Computed values

formula & symmetry & system & method & theoretical band gap [eV] & observed \\
\hline
copper(II) tantalate (100) & Imm2, orthorhombic & slab thickness = 8.5 Å & HSEsol & 2.8 & bulk CuTa2O6 (phase not stated): band gap = 2.4 eV (approximate) \\
Sr4RhPt & C2/c & (001) surface, 8.3 Å film & WC & 0.0 & - \\
Ti2PSe2 & R-3m, rhombohedral & two-dimensional (2D) nanosheet, 2L & HISS & 0.0 & - \\
Ti3Co2Al & P4/mmm & (110) surface, 8.0 Å film & GGA-PBEsol & 0.0 & - \\
Cu2MoSe4 & I-42m & sheet, 1 layer & optB86b-vdW & 0.9 & - \\
Cr2CO & Cmcm, orthorhombic & - & HSE & 0.0 & - \\
YGaN2 & P3121, trigonal & - & r²SCAN & 3.3 & - \\
Nb4VC5 (110) & C2/m, monoclinic & slab thickness = 11.8 Å & HSE & 0.0 & - \\
In3Ga2PAs4 (010) & Cm, monoclinic & slab thickness = 4.2 Å & HSE & 2.3 & - \\
hafnium germanate (100) & P4/nbm, tetragonal & slab thickness = 7.6 Å & HSE & 5.3 & - \\
Ta3W5 & Im-3m & - & r²SCAN+D3(BJ)-ATM+SOC & 0.0 & - \\
MoReS4 & Pm, monoclinic & - & HSE06+D3(BJ) & 0.8 & - \\
Fe2Sn3Pb & Fmm2, orthorhombic & - & r²SCAN & 0.0 & - \\
SrAg2SbAs (100) & P4/nmm, tetragonal & slab thickness = 11.5 Å & r²SCAN & 0.0 & - \\
WRh2 & Fmmm, orthorhombic & - & HISS+SOC & 0.0 & - \\
Pb4AsI5 & C2/m & (010) surface, 8.9 Å film & HSE & 1.9 & - \\
HfZn3Al3 & R-3m, rhombohedral & - & r²SCAN & 0.0 & - \\
Co4ZnGa3 (11-20) & R-3m, rhombohedral & slab thickness = 10.0 Å & HSE & 0.0 & - \\
V2Ru2Ga & Cmcm, orthorhombic & - & HISS & 0.0 & - \\
YURh4B4C2 & Cmmm & - & HSE12 & 0.0 & - \\
CaLa4Y (110) & P4/mmm, tetragonal & slab thickness = 10.4 Å & HSEsol & 0.0 & - \\
LiCaBi (100) & Pnma, orthorhombic & slab thickness = 11.5 Å & vdW-DF-C09 & 0.6 & - \\
ScPdP (001) & Pnma, orthorhombic & slab thickness = 11.2 Å & r²SCAN & 0.0 & - \\
YNi2Zn & Pmma & - & HSE & 0.0 & - \\